Calculated properties

When LiCuC4O4 [I-4] is calculated with DFT (r2SCAN), the ΔH_f is -0.7 eV per atom. We ran DFT (r2SCAN) on SrCa3Sb2O [Imm2] and found that its ΔH_f is -1.8 eV per atom. We ran r²SCAN+rVV10 on SnZrTe [P4/nmm] and found that its ΔH_f is -0.8 eV per atom. We ran DFT (r2SCAN) on Ca4Sb3 [I-43d] and found that its ΔH_f is -1.2 eV per atom. When Nb2B3 [Cmcm] is calculated with DFT (r2SCAN), the ΔH_f is -0.8 eV per atom. When SrSbSe2I [Pnma] is calculated with DFT (r2SCAN), the ΔH_f is -1.2 eV per atom. We ran DFT (r2SCAN) on CdCaPI [P63mc] and found that its ΔH_f is -1.1 eV per atom. When Zr2HfSb3 [Cmcm] is calculated with DFT (r2SCAN), the ΔH_f is -0.8 eV per atom. We ran r²SCAN+rVV10 on MgRb2GeCl6 [P21] and found that its ΔH_f is -1.9 eV per atom. We ran r²SCAN+rVV10 on ScLiTe2 [P3m1] and found that its ΔH_f is -1.3 eV per atom. When Pt2Cu2Al [I4/mmm] is calculated with DFT (r2SCAN), the ΔH_f is -0.6 eV per atom. When Al5Pt4Si3 [P-43m] is calculated with DFT (PBEsol), the ΔH_f is -0.8 eV per atom. We ran r²SCAN+rVV10 on TeBr2Cl2 [I-42m] and found that its ΔH_f is -0.6 eV per atom. When LuNaO2 [R-3m] is calculated with DFT (r2SCAN), the ΔH_f is -3.1 eV per atom. When BiPtBaAs [Cmcm] is calculated with r²SCAN+rVV10, the ΔH_f is -0.9 eV per atom. When Ge3TeF6 [P1] is calculated with r²SCAN+D4, the ΔH_f is -1.9 eV per atom. We ran DFT (PBE) on AuCs2C6 [P-3m1] and found that its ΔH_f is -0.1 eV per atom. When ZnBa3S4 [Cmc21] is calculated with DFT (r2SCAN), the ΔH_f is -1.9 eV per atom. When thallium antimony sulfide (TlSbS2) [P4122] is calculated with hybrid DFT (HSE06), the ΔH_f is -0.3 eV per atom. When CuVO2F2 [Cmcm] is calculated with r²SCAN+rVV10, the ΔH_f is -2.3 eV per atom. When Hf3Ti2Ga3H [P63/mcm] is calculated with DFT (r2SCAN), the ΔH_f is -0.6 eV per atom. When cadmium tellurite (CdTeO3) [Pnma] is calculated with DFT (r2SCAN), the ΔH_f is -1.2 eV per atom. Experimentally, CdTeO3 (amorphous) has a formation enthalpy of -618 kJ/mol. When Heusler AlZrCu2 is calculated with DFT (PBE), the ΔH_f is -0.4 eV per atom. We ran hybrid DFT (HSE06) on Al2Rb2Sb2O7 [P-3m1] and found that its ΔH_f is -2.2 eV per atom. When AuNdAs2 [I-4m2] is calculated with r²SCAN+rVV10, the ΔH_f is -0.8 eV per atom. We ran HSE06+D3 on Y2GeI2 [R-3m] and found that its ΔH_f is -1.4 eV per atom. We ran DFT (r2SCAN) on Nb3CP [Cmcm] and found that its ΔH_f is -0.8 eV per atom. We ran r²SCAN+rVV10 on Pd3Bi2Se2 [C2/m] and found that its ΔH_f is -0.4 eV per atom. When PdLiNaSe2 [Cmc21] is calculated with DFT (r2SCAN), the ΔH_f is -0.9 eV per atom. When CdCu2MgSb2 [P-4m2] is calculated with DFT (r2SCAN), the ΔH_f is -0.2 eV per atom. When LiMgPdZn [F-43m] is calculated with DFT (PBEsol), the ΔH_f is -0.5 eV per atom. When SrHCl [P4/nmm] is calculated with DFT (r2SCAN), the ΔH_f is -1.8 eV per atom.